Computed values

Fe3Ga (space group Immm) by PBEsol+DMFT -> largest lasting moment of a d shell in the paramagnet 1.793 μB, largest instantaneous moment of a d shell 2.342 μB
K2SrMgBi2 (space group P-4m2) by AM05 (remark: without LO-TO splitting) -> highest zone-center phonon 178 cm⁻¹
CsRb2Br3 (space group P-3m1), constrained to the CsRb2Cl3 lattice by r²SCAN (remark: without LO-TO splitting) -> highest zone-center phonon 128 cm⁻¹
CaAgCl3 (space group P-31m) by evGW0@r2SCAN -> calculated smallest direct gap 5.851 eV
CaWO4 (space group I41/a) by HISS -> calculated smallest direct gap 6.487 eV
TaNbAs2O10 (space group Amm2) by r2SCAN+D3(BJ) -> static dielectric constant 14
SrCaNCl (space group R3m) by PET-MAD-S 1.6 (machine-learned potential) -> formation energy -1.8 eV per atom
K2TiCl2I4 (space group C2/m) by GGA-PBEsol -> volume 34 Å³ per atom
WNiIrRh (space group I-4m2) by PET-OMat-S (machine-learned potential) -> volume 14 Å³ per atom
Al7P2As3Sb2 (space group R3m), +1.5% biaxial strain parallel to (10-10) by PBE0-1/3 -> calculated smallest direct gap 2.239 eV
NbWSSe3 (space group P3m1), -1.6% biaxial strain in the (0001) plane by DFT-LDA -> calculated band gap 0.0 eV
Mg3AlB8 (space group P6/mmm) by MS-B86bl -> formation energy -0.2 eV per atom
Ti2TaMo3 (space group Cmmm), -1% uniaxial deformation along [100] by HSE -> volume 16 Å³ per atom
chalcopyrite CuBSe2 (space group I-42d) by GGA-PBEsol -> lowest optical phonon at the zone centre (negative if imaginary) 73.02 cm⁻¹, mean lattice thermal conductivity at 300 K 8.633 W/(m K), lattice thermal conductivity across the c axis at 300 K 8.419 W/(m K), lattice thermal conductivity along the c axis at 300 K 9.062 W/(m K), mean lattice thermal conductivity at 300 K with a single isotope of each element 8.977 W/(m K)
In3Ga2AlAs6 (space group P3m1) by r²SCAN -> electron effective mass 0.04 electron masses
LaSi2Al2 (space group I4/mmm) by GGA-PBEsol (remark: without LO-TO splitting) -> highest zone-center phonon 340 cm⁻¹
In2GeTe (space group I-42d) by r²SCAN -> volume 33 Å³ per atom
Y2CuZn (space group P4/mmm) by rMS-RPBEl -> volume 22 Å³ per atom
Ga2AlNP2 (space group Imm2), -3% biaxial strain parallel to (001) by HSE -> calculated band gap 0.9 eV
Ni3In2Au (space group P6/mmm) by AM05 -> formation energy 0.0 eV per atom
Ga2GeTe (space group I-42d), +3% biaxial strain parallel to (001) by PET-OMat-S (machine-learned potential) -> volume 29 Å³ per atom
RbBrF2 (space group P63/mmc) by DFT-LDA -> volume 24 Å³ per atom
SrBi2ZrO6 (space group R-3) by MACE-MPA-0 (machine-learned potential) -> bulk modulus 75 GPa
CdZn3Te2S2 (space group Amm2) by rev-vdW-DF2 -> formation energy -0.6 eV per atom